{"formula": "anatase TiO2", "case": "Co incorporated on the Ti sublattice (CoTi), charge -1, spin 2, about Cs symmetry, nucleus: O with 2 Ti at 1.92 to 1.93 Å and 1 Co at 1.96 Å, 1.96 Å from the atom with the most spin", "xc": "DD-PBE0 on HSE06 geometries", "isotropic ¹⁷O HFCC [MHz]": -14.4, "anisotropic part b of the ¹⁷O hyperfine interaction (A∥ = a_iso + 2b) [MHz]": -3.87, "¹⁷O quadrupole coupling constant [MHz]": 1.23, "net spin within the atom's Voronoi cell [electrons]": 0.180}
{"formula": "monoclinic HfO2", "case": "Pd incorporated on the Hf sublattice (PdHf), charge +2, spin 1, about C1 symmetry, nucleus: O with 1 Pd at 2.00 Å and 2 Hf at 2.29 to 2.39 Å, with the most spin", "xc": "PBEsol on HSE06 geometries", "isotropic ¹⁷O HFCC [MHz]": -12.6, "anisotropic part b of the ¹⁷O hyperfine interaction (A∥ = a_iso + 2b) [MHz]": -34.5, "¹⁷O quadrupole coupling constant [MHz]": -3.75, "net spin within the atom's Voronoi cell [electrons]": 0.567}
{"formula": "m-ZrO2", "case": "Ti incorporated on the Zr sublattice (TiZr), charge -1, spin 1/2, about C1 symmetry, nucleus: O with 3 Zr at 2.13 to 2.23 Å and 1 Ti at 2.18 Å, 2.18 Å from the atom with the most spin", "xc": "PBEsol on HSE06 geometries", "isotropic ¹⁷O HFCC [MHz]": 2.04, "anisotropic part b of the ¹⁷O hyperfine interaction (A∥ = a_iso + 2b) [MHz]": -2.52, "net spin within the atom's Voronoi cell [electrons]": 0.019}
{"formula": "β-Ga2O3", "sg": "C2/m, monoclinic", "case": "Fe-F pair (FeGa–FO), charge +1, spin 5/2, on the O site with 3 Ga at a mean 1.91 Å and the Ga site with 6 O at a mean 2.00 Å, about C1 symmetry, nucleus: O with 3 Ga at 1.89 to 2.05 Å and 1 Fe at 2.10 Å, 2.1 Å from the atom with the most spin", "xc": "r²SCAN on HSE06 geometries", "remark": "in a test radical the isotropic part was over 25% off the all-electron value", "isotropic ¹⁷O HFCC [MHz]": -10.8, "anisotropic part b of the ¹⁷O hyperfine interaction (A∥ = a_iso + 2b) [MHz]": -2.50}
{"formula": "MgO", "case": "Li-Li pair (LiMg–LiMg), charge 0, spin 1, about D2h symmetry, nucleus: O with 4 Mg at 2.09 to 2.12 Å and 2 Li at 2.38 to 2.39 Å, with the most spin, mean of 2 alike", "xc": "hybrid DFT (HSE06)", "remark": "HSE06, which gave the structure, may spread the hole too far", "isotropic ¹⁷O HFCC [MHz]": -18.1, "anisotropic part b of the ¹⁷O hyperfine interaction (A∥ = a_iso + 2b) [MHz]": -55.4, "¹⁷O quadrupole coupling constant [MHz]": -14.5, "asymmetry of the EFG tensor": 0.04, "net spin within the atom's Voronoi cell [electrons]": 0.733, "Ns↑ − Ns↓ in the atom's PAW sphere [electrons]": 0.010}
{"formula": "α-Al2O3", "sg": "R-3c", "case": "C on Al's site next to Ga on Al's site, charge +2, spin 1/2, about C1 symmetry, nucleus: O with 3 Al at 1.86 to 2.02 Å, with the most spin", "xc": "DD-PBE0 on HSE06 geometries", "isotropic ¹⁷O HFCC [MHz]": -58.0, "anisotropic part b of the ¹⁷O hyperfine interaction (A∥ = a_iso + 2b) [MHz]": -125, "¹⁷O quadrupole coupling constant [MHz]": -13.3, "net spin within the atom's Voronoi cell [electrons]": 0.803}
{"formula": "α-quartz SiO2", "sg": "P3221", "case": "Te on O's site, charge +1, spin 1/2, about C1 symmetry, nucleus: O with 2 Si at 1.61 to 1.62 Å, 2.97 Å from the atom with the most spin", "xc": "hybrid DFT (HSE06)", "isotropic ¹⁷O HFCC [MHz]": -5.99, "anisotropic part b of the ¹⁷O hyperfine interaction (A∥ = a_iso + 2b) [MHz]": -2.08, "¹⁷O quadrupole coupling constant [MHz]": -5.54, "asymmetry of the EFG tensor": 0.10, "net spin within the atom's Voronoi cell [electrons]": 0.015, "Ns↑ − Ns↓ in the atom's PAW sphere [electrons]": 0.001}
{"formula": "HfZrO4", "sg": "Pc, monoclinic", "case": "Si-C pair (SiHf–CO), polar orthorhombic phase, Hf and Zr in alternate (001) planes, charge -1, spin 1/2, on the O site with 2 Hf and 2 Zr at a mean 2.19 Å, about C1 symmetry, nucleus: O with 2 Zr at 2.03 to 2.12 Å and 1 Hf at 2.04 Å, 2.48 Å from the atom with the most spin", "xc": "DD-PBE0 on HSE06 geometries", "remark": "this charge is never the stable one", "isotropic ¹⁷O HFCC [MHz]": -41.2, "anisotropic part b of the ¹⁷O hyperfine interaction (A∥ = a_iso + 2b) [MHz]": -9.83, "¹⁷O quadrupole coupling constant [MHz]": -0.87, "net spin within the atom's Voronoi cell [electrons]": 0.067}
{"formula": "bixbyite Y2O3", "case": "Zr-Ge pair (ZrY–GeY), charge +1, spin 1/2, on the Y site with 6 O at a mean 2.28 Å and the Y site with 6 O at a mean 2.28 Å, about C1 symmetry, nucleus: O with 1 Ge at 1.84 Å and 3 Y at 2.33 to 2.44 Å, 1.84 Å from the atom with the most spin", "xc": "DD-PBE0 on HSE06 geometries", "remark": "this charge is never the stable one", "isotropic ¹⁷O HFCC [MHz]": -50.3, "anisotropic part b of the ¹⁷O hyperfine interaction (A∥ = a_iso + 2b) [MHz]": -13.8, "¹⁷O quadrupole coupling constant [MHz]": -4.54, "net spin within the atom's Voronoi cell [electrons]": 0.082}
{"formula": "zircon-type HfSiO4", "case": "vacancy-F pair (VO–FO), charge 0, spin 1/2, about Cs symmetry, nucleus: O with 1 Si at 1.63 Å and 2 Hf at 2.13 to 2.24 Å, 2.97 Å from the atom with the most spin", "xc": "r²SCAN on HSE06 geometries", "remark": "this charge is never the stable one; in a test radical the isotropic part was over 25% off the all-electron value", "isotropic ¹⁷O HFCC [MHz]": -8.01, "anisotropic part b of the ¹⁷O hyperfine interaction (A∥ = a_iso + 2b) [MHz]": -1.43}
{"formula": "ZnO", "case": "Na-Ag pair (NaZn–AgZn), charge -1, spin 1/2, about Cs symmetry, nucleus: O with 3 Zn at 1.94 to 1.95 Å and 1 Ag at 2.26 Å, 2.26 Å from the atom with the most spin, mean of 2 alike", "xc": "r²SCAN on HSE06 geometries", "remark": "sensitive to the k-mesh; in a test radical the isotropic part was over 25% off the all-electron value", "isotropic ¹⁷O HFCC [MHz]": -24.7, "anisotropic part b of the ¹⁷O hyperfine interaction (A∥ = a_iso + 2b) [MHz]": -15.4}
{"formula": "4H-SiC", "case": "S-O pair (SC–OC), 4H polytype, charge +1, spin 1/2, on the hexagonal site of C and the hexagonal site of C, about C1 symmetry, nucleus: O with 3 Si at 1.77 to 1.87 Å, part of the defect, 1.81 Å from the atom with the most spin", "xc": "PBEsol on HSE06 geometries", "remark": "probably depends on the cell's size; sensitive to the k-mesh", "isotropic ¹⁷O HFCC [MHz]": -81.2, "anisotropic part b of the ¹⁷O hyperfine interaction (A∥ = a_iso + 2b) [MHz]": -1.30, "¹⁷O quadrupole coupling constant [MHz]": 6.14, "net spin within the atom's Voronoi cell [electrons]": 0.024}